Sr2GaN [Pnma] / r2SCAN+rVV10 / magnitude of e²qQ/h at the N site: 1.08 MHz / highest nuclear quadrupole resonance frequency of nitrogen: 0.892 MHz
Cu3Ti3NbO12 [R-3] / DFT-r2SCAN / magnitude of e²qQ/h at the Ti site: 22.1 MHz / highest nuclear quadrupole resonance frequency of titanium: 4.58 MHz / Nb-site V$_{zz}$: 6.32 ×10²¹ V/m² / EFG asymmetry (Nb): 0.32 / magnitude of e²qQ/h at the Nb site: 48.9 MHz / highest nuclear quadrupole resonance frequency of niobium: 8.08 MHz
Sr$_2$Pd$_3$CuSb$_4$ (strontium palladium copper antimonide) [P$\bar{4}$m2] / DFT-r2SCAN / magnitude of e²qQ/h at the Cu site: 1.95 MHz / highest nuclear quadrupole resonance frequency of copper: 0.976 MHz
intermetallic Ta$_2$VCo$_9$ [P4/mmm] / DFT-r2SCAN / magnitude of e²qQ/h at the V site: 0.481 MHz / highest nuclear quadrupole resonance frequency of vanadium: 0.103 MHz
intermetallic Sc$_4$RhAg$_2$In [R$\bar{3}$m] / DFT-r2SCAN / magnitude of e²qQ/h at the In site: 88.4 MHz / highest nuclear quadrupole resonance frequency of indium: 14.7 MHz
rhombohedral BaSr(SeO₃)₂ [R-3] / DFT-r2SCAN / magnitude of e²qQ/h at the Sr site: 3.53 MHz / highest nuclear quadrupole resonance frequency of strontium: 0.589 MHz / Se-site V$_{zz}$: -34.3 ×10²¹ V/m² / EFG asymmetry (Se): 0.00 / O-site V$_{zz}$: 13.5 ×10²¹ V/m² / EFG asymmetry (O): 0.12
BaSrCu$_2$As$_4$ (barium strontium copper arsenide) [Amm2] / DFT-r2SCAN / magnitude of e²qQ/h at the Sr site: 9.83 MHz / highest nuclear quadrupole resonance frequency of strontium: 1.64 MHz
trigonal SrVTeO₆ [P3̄1c, #163] / DFT-r2SCAN / magnitude of e²qQ/h at the O site: 5.33 MHz / highest nuclear quadrupole resonance frequency of oxygen: 1.55 MHz
Sc$_6$RuSb$_2$ (scandium ruthenium antimonide) [P$\bar{6}$2m] / DFT-r2SCAN / magnitude of e²qQ/h at the Sb site: 10.6 MHz / highest nuclear quadrupole resonance frequency of antimony: 3.15 MHz
Ti2Mn2IrPtAl2 [P-4m2] / DFT-r2SCAN / magnitude of e²qQ/h at the Al site: 0.555 MHz / highest nuclear quadrupole resonance frequency of aluminum: 0.152 MHz
C$_{16}$H$_{13}$ClN$_2$S [P$\bar{1}$] / r2SCAN+rVV10 / magnitude of e²qQ/h at the Cl site: 69.0 MHz / highest nuclear quadrupole resonance frequency of chlorine: 34.6 MHz
intermetallic La$_6$Pt$_{13}$Al$_4$ [Im$\bar{3}$m] / DFT-r2SCAN / magnitude of e²qQ/h at the Al site: 14.9 MHz / highest nuclear quadrupole resonance frequency of aluminum: 4.46 MHz
intermetallic ZrIrPdCu [Pmmm] / DFT-r2SCAN / magnitude of e²qQ/h at the Pd site: 137 MHz / highest nuclear quadrupole resonance frequency of palladium: 38.7 MHz / Cu-site V$_{zz}$: -2.46 ×10²¹ V/m² / EFG asymmetry (Cu): 0.74 / magnitude of e²qQ/h at the Cu site: 13.1 MHz / highest nuclear quadrupole resonance frequency of copper: 7.11 MHz
V$_6$PtSb (vanadium platinum antimonide) [Pm$\bar{3}$] / DFT-r2SCAN / magnitude of e²qQ/h at the Sb site: 12.6 MHz / highest nuclear quadrupole resonance frequency of antimony: 3.78 MHz
AlZnPt$_2$Co$_2$Hf$_2$ [P$\bar{4}$m2] / DFT-r2SCAN / magnitude of e²qQ/h at the Zn site: 0.288 MHz / highest nuclear quadrupole resonance frequency of zinc: 0.082 MHz / Al-site V$_{zz}$: -0.02 ×10²¹ V/m²
Mg$_2$ScO$_6$P [C2/c] / DFT-r2SCAN / magnitude of e²qQ/h at the Sc site: 52.0 MHz / highest nuclear quadrupole resonance frequency of scandium: 10.8 MHz / P-site V$_{zz}$: 0.59 ×10²¹ V/m² / EFG asymmetry (P): 0.42